Simulation summary

Within r2SCAN meta-GGA, Y on Ir's site at the coherent twin boundary on (111) in Ir [Fm-3m] is found to have a Bader charge of Y (on the site nearest the fault plane) of 1.61 e, a distance from Y to its nearest atom (on the site nearest the fault plane) of 2.779 Å, a Bader charge of Y (far from the fault) of 1.62 e, a distance from Y to its nearest atom (far from the fault) of 2.769 Å and a relaxation volume (far from the fault) of 8.1 Å³.
Substitutional Y on the Pt site at the (111) intrinsic stacking fault in Pt (platinum) [Fm-3m] was studied in r2SCAN meta-GGA, where its Bader charge of Y (on the site nearest the fault plane) equals 1.76 e, its distance from Y to its nearest atom (on the site nearest the fault plane) equals 2.828 Å, its Bader charge of Y (far from the fault) equals 1.75 e, its distance from Y to its nearest atom (far from the fault) equals 2.813 Å and its relaxation volume (far from the fault) equals 7.5 Å³.
Within r2SCAN meta-GGA, an Y vacancy in cubic yttria [Ia-3] (charge -3, on the Y site with 6 O at 2.28 Å, atom: Y with 6 O at 2.14 to 2.42 Å, 3.5 Å from the defect) is found to have a Bader charge of Y (ground state) of 2.19 e and a change in the Bader charge of Y (from the perfect crystal) of -0.01 e.
Y_Cu at the (111) extrinsic stacking fault in Cu (copper) [Fm-3m] was studied in r2SCAN meta-GGA, where its Bader charge of Y (on the site nearest the fault plane) equals 1.51 e, its distance from Y to its nearest atom (on the site nearest the fault plane) equals 2.655 Å, its Bader charge of Y (far from the fault) equals 1.51 e, its distance from Y to its nearest atom (far from the fault) equals 2.655 Å and its relaxation volume (far from the fault) equals 16.7 Å³.
Y substituting for Ga at an IDB*-type inversion domain boundary on (10-10) in GaN (gallium(III) nitride) [P6_3mc] (charge state 0) was studied in r2SCAN meta-GGA, where its Bader charge of Y (on the site nearest the fault plane) equals 2.00 e, its distance from Y to its nearest atom (on the site nearest the fault plane) equals 2.164 Å, its Bader charge of Y (far from the fault) equals 2.00 e, its distance from Y to its nearest atom (far from the fault) equals 2.174 Å and its relaxation volume (far from the fault) equals 11.5 Å³.
Within r²SCAN+rVV10, Y single atom + V_S(top) + V_S(bottom), nearest pair, in free-standing 1T-TiS2 monolayer (in its adsorbed configuration) is found to have a Bader charge of Y of 1.92 e, a Hirshfeld moment of Y of 0.01 μB, a net spin moment of 5 μB, a shortest Y-S distance of 2.63 Å and a shortest Y-Ti distance of 3.06 Å.
Within r2SCAN meta-GGA, amorphous Si3N4 with one added Y atom (charge state q = +2, lowest-energy site per supercell, averaged over supercells) (remark: a learned potential made the glass; the guest binds to a flaw of the glass in some cells; charge or spin leaves the guest in some cells; an electronic state is unsure) is found to have a Bader charge of Y of 2.02 e and a net spin moment of 1 μB.
Within r²SCAN+rVV10, one Y atom on a free-standing trigonal-prismatic (1H) MoS2 monolayer missing two adjacent S atoms from its upper face (adsorbed from below) is found to have a Bader charge of Y of 1.82 e, a Hirshfeld moment of Y of 0.00 μB, a net spin moment of 1 μB, a shortest Y-S distance of 2.48 Å and a shortest Y-Mo distance of 3.33 Å.
Within r²SCAN+rVV10, Y adatom on a free-standing 1T-PtSe2 monolayer containing a single top-layer Se vacancy (deposited from above, final relaxed position) is found to have a Bader charge of Y of 1.78 e, a Hirshfeld moment of Y of 0.12 μB, a net spin moment of 1 μB and a shortest Y-Pt distance of 2.63 Å.
a single Y atom on unsupported monolayer hexagonal BN with a one-ring, six-atom pore (in its adsorbed configuration) was studied in r²SCAN+rVV10, where its Bader charge of Y equals 2.04 e, its Hirshfeld moment of Y equals 0.26 μB, its net spin moment equals 1 μB, its shortest Y-N distance equals 2.65 Å and its shortest Y-B distance equals 2.94 Å.
one Y atom on free-standing monolayer 1H-TaS2 with two S vacancies, one in each face and as close as they can be (where it lands) was studied in rev-vdW-DF2, where its Bader charge of Y equals 1.54 e, its Hirshfeld moment of Y equals 0.01 μB, its net spin moment equals 0.37 μB, its shortest Y-S distance equals 2.57 Å and its shortest Y-Ta distance equals 3.04 Å.